Task: estimate the r2SCAN + transition-state theory with r2SCAN vibrations result for Al$_{2}$Ti intermetallic [Cmmm] (0.2 at.% excess Al, with the a axis shorter than b) (remark: this method missed its lab check on diffusion in compounds; a lower path may exist).
Answer: E$_{a}$ of the net-transport (non-tracer) diffusivity of Al along a at 300 °C 3.09 eV, log10 of the mass-transport (non-tracer) diffusion coefficient of Al along the a axis in cm²/s at 100 °C -42.9, log10 of the mass-transport (non-tracer) diffusion coefficient of Al along the a axis in cm²/s at 300 °C -29.3, log10 of the mass-transport (non-tracer) diffusion coefficient of Al along the a axis in cm²/s at 400 °C -25.2, pre-exponential term D$_{0}$ of Al diffusion along [100] (net transport, not tracer) 0.007 cm²/s and ΔV* for Al diffusion ∥ a (net transport, not tracer) 0.99 atomic volumes

Task: estimate the RPBE + transition-state theory with r2SCAN vibrations result for RuAl intermetallic [Pm$\bar{3}$m] (stoichiometric crystal) (remark: the same calculation in r2SCAN missed its lab check on diffusion in compounds; uses lower magnetic states in which it wasn't relaxed; a lower path may exist).
Answer: Arrhenius activation energy of the Al net-transport diffusion coefficient (not the tracer one) at 300 °C 4.51 eV, log10 D_Al (cm²/s) at 100 °C, net transport, not tracer -61.2, log10 D_Al (cm²/s) at 300 °C, net transport, not tracer -40.0 and log10 D_Al (cm²/s) at 400 °C, net transport, not tracer -34.1

Task: estimate the r2SCAN + transition-state theory with r2SCAN vibrations result for Ni$_{5}$Al$_{3}$ intermetallic [Cmmm] (stoichiometric crystal, with the a axis shorter than b) (remark: this method missed its lab check on diffusion in compounds; a lower path may exist).
Answer: -d ln D/d(1/k$_{BT}$) at 300 °C, D being the net-transport (not tracer) diffusivity of Al along b 3.69 eV, log₁₀ of the b-axis Al diffusivity for net mass transport (not the tracer diffusivity) in cm²/s at 100 °C -49.7, log₁₀ of the b-axis Al diffusivity for net mass transport (not the tracer diffusivity) in cm²/s at 300 °C -32.3, log₁₀ of the b-axis Al diffusivity for net mass transport (not the tracer diffusivity) in cm²/s at 400 °C -27.5, D$_{0}$,b(Al), net-transport diffusion coefficient, not tracer 1 cm²/s and activation volume for net-transport (non-tracer) diffusion of Al along the b axis 0.82 atomic volumes

Task: estimate the RPBE + transition-state theory with r2SCAN vibrations result for CuAl intermetallic [C2/m] (0.2 at.% excess Al, cell with β = 125°) (remark: the same calculation in r2SCAN missed its lab check on diffusion in compounds; leaves out a mechanism that could be faster; a lower path may exist).
Answer: diffusion activation energy Q of Al in the c direction at 300 °C (net atomic transport, not tracer) 1.58 eV, log10 D_Al (cm²/s) at 100 °C, ∥ c, net transport, not tracer -21.7, log10 D_Al (cm²/s) at 300 °C, ∥ c, net transport, not tracer -15.0 and log10 D_Al (cm²/s) at 400 °C, ∥ c, net transport, not tracer -12.9

Task: estimate the r2SCAN + transition-state theory with r2SCAN vibrations result for Cu$_{3}$Al intermetallic [Pmmn] (0.2 at.% excess Al, with the a axis shorter than b) (remark: this method missed its lab check on diffusion in compounds; leaves out a mechanism that could be faster; a lower path may exist).
Answer: -d ln D/d(1/k$_{BT}$) at 300 °C, D being the net-transport (not tracer) diffusivity of Al along b 1.72 eV, log₁₀ of the b-axis Al diffusivity for net mass transport (not the tracer diffusivity) in cm²/s at 100 °C -27.4, log₁₀ of the b-axis Al diffusivity for net mass transport (not the tracer diffusivity) in cm²/s at 300 °C -19.4, log₁₀ of the b-axis Al diffusivity for net mass transport (not the tracer diffusivity) in cm²/s at 400 °C -17.1, D$_{0}$,b(Al), net-transport diffusion coefficient, not tracer 5e-05 cm²/s and activation volume for net-transport (non-tracer) diffusion of Al along the b axis 0.82 atomic volumes

Q: What does PBEsol + transition-state theory with r2SCAN vibrations give for Re2Al [I4/mmm] (0.2 at.% excess Al) (remark: the same calculation in r2SCAN missed its lab check on diffusion in compounds; a lower path may exist)?
A: The in-plane (basal) diffusion activation energy Q of Al at 300 °C (net atomic transport, not tracer) is 3.66 eV, the lg(D$_{⊥c}$/(cm²/s)) of Al, net-transport non-tracer diffusivity, T = 100 °C is -53.0, the lg(D$_{⊥c}$/(cm²/s)) of Al, net-transport non-tracer diffusivity, T = 300 °C is -35.8 and the lg(D$_{⊥c}$/(cm²/s)) of Al, net-transport non-tracer diffusivity, T = 400 °C is -31.0.

Task: estimate the r2SCAN + transition-state theory with r2SCAN vibrations result for Al2Y [Fd-3m] (0.2 at.% excess Al) (remark: this method missed its lab check on diffusion in compounds; a lower path may exist).
Answer: Arrhenius activation energy of the Al net-transport diffusion coefficient (not the tracer one) at 300 °C 2.13 eV, log10 D_Al (cm²/s) at 100 °C, net transport, not tracer -35.9, log10 D_Al (cm²/s) at 300 °C, net transport, not tracer -25.8, log10 D_Al (cm²/s) at 400 °C, net transport, not tracer -23.0, Arrhenius prefactor of the net-transport (non-tracer) diffusivity of Al 8e-08 cm²/s and activation volume describing the pressure dependence of the net-transport, non-tracer diffusivity of Al 1.15 atomic volumes

Task: estimate the r2SCAN + transition-state theory with r2SCAN vibrations result for Al3Y [P63/mmc] (stoichiometric crystal) (remark: this method missed its lab check on diffusion in compounds; a lower path may exist).
Answer: in-plane (basal) diffusion activation energy Q of Al at 300 °C (net atomic transport, not tracer) 3.48 eV, lg(D$_{⊥c}$/(cm²/s)) of Al, net-transport non-tracer diffusivity, T = 100 °C -46.0, lg(D$_{⊥c}$/(cm²/s)) of Al, net-transport non-tracer diffusivity, T = 300 °C -29.6, lg(D$_{⊥c}$/(cm²/s)) of Al, net-transport non-tracer diffusivity, T = 400 °C -25.1, D$_{0}$,⟂c(Al), net-transport diffusion coefficient, not tracer 10 cm²/s and activation volume of the non-tracer, net-transport diffusivity of Al within the ab plane 0.48 atomic volumes

Task: estimate the PBEsol + transition-state theory with r2SCAN vibrations result for Al$_{5}$Mo intermetallic [R$\bar{3}$c] (0.2 at.% excess Mo) (remark: the same calculation in r2SCAN missed its lab check on diffusion in compounds; a lower path may exist).
Answer: in-plane (basal) diffusion activation energy Q of Al at 300 °C (net atomic transport, not tracer) 1.01 eV, lg(D$_{⊥c}$/(cm²/s)) of Al, net-transport non-tracer diffusivity, T = 100 °C -16.1, lg(D$_{⊥c}$/(cm²/s)) of Al, net-transport non-tracer diffusivity, T = 300 °C -11.4 and lg(D$_{⊥c}$/(cm²/s)) of Al, net-transport non-tracer diffusivity, T = 400 °C -10.0

Task: estimate the r2SCAN + transition-state theory with r2SCAN vibrations result for ZrAl intermetallic [Cmcm] (stoichiometric crystal) (remark: this method missed its lab check on diffusion in compounds; a lower path may exist).
Answer: diffusion activation energy Q of Al in the c direction at 300 °C (net atomic transport, not tracer) 3.29 eV, log10 D_Al (cm²/s) at 100 °C, ∥ c, net transport, not tracer -45.4, log10 D_Al (cm²/s) at 300 °C, ∥ c, net transport, not tracer -29.9, log10 D_Al (cm²/s) at 400 °C, ∥ c, net transport, not tracer -25.6, D$_{0}$,c(Al), net-transport diffusivity, not tracer 0.1 cm²/s and ΔV* for Al diffusion ∥ c (net transport, not tracer) 0.62 atomic volumes

Task: estimate the PBEsol + transition-state theory with r2SCAN vibrations result for Cu$_{2}$Al$_{3}$ intermetallic [P$\bar{3}$m1] (stoichiometric crystal) (remark: the same calculation in r2SCAN missed its lab check on diffusion in compounds; a lower path may exist).
Answer: in-plane (basal) diffusion activation energy Q of Al at 300 °C (net atomic transport, not tracer) 1.18 eV, lg(D$_{⊥c}$/(cm²/s)) of Al, net-transport non-tracer diffusivity, T = 100 °C -17.7, lg(D$_{⊥c}$/(cm²/s)) of Al, net-transport non-tracer diffusivity, T = 300 °C -12.2 and lg(D$_{⊥c}$/(cm²/s)) of Al, net-transport non-tracer diffusivity, T = 400 °C -10.6

Task: estimate the RPBE + transition-state theory with r2SCAN vibrations result for Pd$_{2}$Al$_{3}$ intermetallic [P$\bar{3}$m1] (0.2 at.% excess Al) (remark: the same calculation in r2SCAN missed its lab check on diffusion in compounds; a lower path may exist).
Answer: in-plane (basal) diffusion activation energy Q of Al at 300 °C (net atomic transport, not tracer) 1.10 eV, lg(D$_{⊥c}$/(cm²/s)) of Al, net-transport non-tracer diffusivity, T = 100 °C -16.7, lg(D$_{⊥c}$/(cm²/s)) of Al, net-transport non-tracer diffusivity, T = 300 °C -11.5 and lg(D$_{⊥c}$/(cm²/s)) of Al, net-transport non-tracer diffusivity, T = 400 °C -10.1

Q: What does r2SCAN + transition-state theory with r2SCAN vibrations give for Al$_{3}$Ta intermetallic [I4/mmm] (0.2 at.% excess Al, D022 structure) (remark: this method missed its lab check on diffusion in compounds; a lower path may exist)?
A: The in-plane (basal) diffusion activation energy Q of Al at 300 °C (net atomic transport, not tracer) is 3.34 eV, the lg(D$_{⊥c}$/(cm²/s)) of Al, net-transport non-tracer diffusivity, T = 100 °C is -45.3, the lg(D$_{⊥c}$/(cm²/s)) of Al, net-transport non-tracer diffusivity, T = 300 °C is -29.6, the lg(D$_{⊥c}$/(cm²/s)) of Al, net-transport non-tracer diffusivity, T = 400 °C is -25.2, the D$_{0}$,⟂c(Al), net-transport diffusion coefficient, not tracer is 0.6 cm²/s and the activation volume of the non-tracer, net-transport diffusivity of Al within the ab plane is 1.25 atomic volumes.

Task: estimate the r2SCAN + transition-state theory with r2SCAN vibrations result for Al$_{3}$Sc intermetallic [Pm$\bar{3}$m] (0.2 at.% excess Al) (remark: this method missed its lab check on diffusion in compounds; a lower path may exist).
Answer: Arrhenius activation energy of the Al net-transport diffusion coefficient (not the tracer one) at 300 °C 2.74 eV, log10 D_Al (cm²/s) at 100 °C, net transport, not tracer -37.5, log10 D_Al (cm²/s) at 300 °C, net transport, not tracer -24.6, log10 D_Al (cm²/s) at 400 °C, net transport, not tracer -21.0, Arrhenius prefactor of the net-transport (non-tracer) diffusivity of Al 0.3 cm²/s and activation volume describing the pressure dependence of the net-transport, non-tracer diffusivity of Al 0.97 atomic volumes

Q: What does PBEsol + transition-state theory with r2SCAN vibrations give for Al$_{2}$Ca intermetallic [Fd$\bar{3}$m] (0.2 at.% excess Al) (remark: the same calculation in r2SCAN missed its lab check on diffusion in compounds; a lower path may exist)?
A: The Arrhenius activation energy of the Al net-transport diffusion coefficient (not the tracer one) at 300 °C is 2.50 eV, the log10 D_Al (cm²/s) at 100 °C, net transport, not tracer is -31.5, the log10 D_Al (cm²/s) at 300 °C, net transport, not tracer is -21.8 and the log10 D_Al (cm²/s) at 400 °C, net transport, not tracer is -18.5.

Q: What does PBEsol + transition-state theory with r2SCAN vibrations give for Al2Lu [Fd-3m] (0.2 at.% excess Al) (remark: the same calculation in r2SCAN missed its lab check on diffusion in compounds; a lower path may exist)?
A: The Arrhenius activation energy of the Al net-transport diffusion coefficient (not the tracer one) at 300 °C is 2.79 eV, the log10 D_Al (cm²/s) at 100 °C, net transport, not tracer is -36.7, the log10 D_Al (cm²/s) at 300 °C, net transport, not tracer is -24.4 and the log10 D_Al (cm²/s) at 400 °C, net transport, not tracer is -20.8.